Simulation summary

Ga4NAs2Sb (space group I-42m), (100) surface, 13.8 Å film
functional: PET-OMat-S+D3(BJ) (machine-learned potential)
surface energy: 1.06 J/m2

palladium lead fluoride (PdPbF₆) (space group R3̄m), (112̄0) slab, 7.3 Å slab
functional: r²SCAN+rVV10
surface energy: 0.33 J/m2